First-principles data

- alpha-alumina (R-3c), H interstitial next to a La dopant on an Al site (Hᵢ–La_Al), charge 0, spin 1/2, about C1 symmetry, nucleus: O with 4 Al at 1.88 to 2.02 Å and 1 H at 2.00 Å, 2.0 Å from the atom with the most spin: r2SCAN on HSE06 geometries (remark: this charge is never the stable one) quadrupolar coupling constant χ of oxygen-17 2.07 MHz, site spin magnetisation (Voronoi-cell integration) 0.057 electrons
- monoclinic (P21/c) HfO2 with Mg on 3.12% of the cation sites, compensating vacancies on 1.56% of the O sites and uncompensated vacancies on 1.56% of the O sites, stress-free, one quasi-random Hf31MgO62 cell: r2SCAN+rVV10 (remark: not checked against measurements) calculated band gap (counting any defect levels) 2.24 eV
- C2H4 adsorbed on Ge(100)-(2×1), with one Cl on each dimer atom, coverage 0.78 per nm², reacted: 2 of its C on 1 Ge, inserted into a surface bond, and in the surface 1 Ge-Ge bond opened: rev-vdW-DF2//r2SCAN+rVV10 (remark: not checked against measurements; other products may be lower) adsorption energy with surface reaction, referenced to the gas-phase molecule (exothermic negative) -0.56 eV
- decomposition of Si₃H₈* to SiH₃SiHSiH₃* + H* over silicon-terminated tetragonal MoSi₂(112) with preadsorbed fluorine (14.5 atoms/nm²), 1.24 nm² cell: harmonic transition-state theory on optB88-vdW//rev-vdW-DF2 (remark: the same calculation in rev-vdW-DF2 missed its lab check on clean surfaces' barriers; the layer has a lower arrangement that the search missed; the surface itself rearranges; counts from the reactant's rearranged layer; may include a further rebuilding of the surface) log10 of the reactive sticking coefficient at 300 °C, neglecting site blocking by the layer -9.7